DFT results

ωB97X-D3(BJ) gives an intermediate of the gas-phase ligand exchange NiCp2 + AlCl3 → NiCpCl + AlCpCl2 (triplet, with both the old and the new bonds) a Ni-C distance (bond that the reaction breaks) of 2.34 Å, a Ni-C Mayer bond order (bond that the reaction breaks) of 0.69, a Al-Cl distance (bond that the reaction breaks) of 2.20 Å, a Al-Cl Mayer bond order (bond that the reaction breaks) of 0.78, a Ni-Cl distance (bond that the reaction forms) of 2.34 Å and a Ni-Cl Mayer bond order (bond that the reaction forms) of 0.52.

ωB97X-D3(BJ) gives the transition state of the gas-phase silylation Ni(CH2CHCH2)Cp + SiH4 → Ni(CH2CHCH2)(SiH3) + CpH (singlet path) a Ni-C distance (breaking bond) of 2.01 Å, a Ni-C Mayer bond order (breaking bond) of 0.96, a H-Si distance (breaking bond) of 2.02 Å, a H-Si Mayer bond order (breaking bond) of 0.22, a Ni-Si distance (forming bond) of 2.26 Å and a Ni-Si Mayer bond order (forming bond) of 0.65.

ωB97X-D3(BJ) gives an intermediate complex in the ligand exchange Ni(CH2CHCH2)2 + AlH3 → NiH(CH2CHCH2) + AlH2(CH2CHCH2) in the gas phase (singlet, with both the old and the new bonds) a Ni-C distance (bond that the reaction breaks) of 2.10 Å, a Ni-C Mayer bond order (bond that the reaction breaks) of 0.89, a Al-H distance (bond that the reaction breaks) of 1.78 Å, a Al-H Mayer bond order (bond that the reaction breaks) of 0.42, a Ni-H distance (bond that the reaction forms) of 1.55 Å and a Ni-H Mayer bond order (bond that the reaction forms) of 0.55.

ωB97X-D3(BJ) predicts that the ligand redistribution Ni(CH2CHCH2)2(g) + AlH3(g) → NiH(CH2CHCH2)(g) + AlH2(CH2CHCH2)(g) has a Ni-C distance (reacting bond in the first reactant) of 1.97 Å, a Ni-C Mayer bond order (reacting bond in the first reactant) of 1.75, a Hirshfeld charge on the Ni in the first reactant of 0.10 e, a Al-H distance (reacting bond in the second reactant) of 1.59 Å, a Al-H Mayer bond order (reacting bond in the second reactant) of 0.95 and a Hirshfeld charge on the Al in the second reactant of 0.49 e.